Simulation summary

At the PET-OMat-S (machine-learned potential) level, MgIn2SnN4 (space group I-42m) shows a volume per atom of 15.2 Å³ per atom. According to PBEsol, VCo₂ (space group Immm, no. 71) has a volume per atom of 10.9 Å³ per atom.